{"formula": "amorphous InGaZnO4", "case": "O atom (bonded to 2 In and 1 Zn; 2.77 Å from the defect) at interstitial H (charge -1; as H on metal; nearest metals Zn at 1.7 Å, Zn at 1.7 Å, In at 2.6 Å, Ga at 3.3 Å and Zn at 3.3 Å)", "xc": "LAK on r²SCAN geometries", "remark": "such values missed their lab check; a learned potential made the glass; usually not the lowest form at this charge", "¹⁷O quadrupole coupling constant (C_Q) [MHz]": 4.62}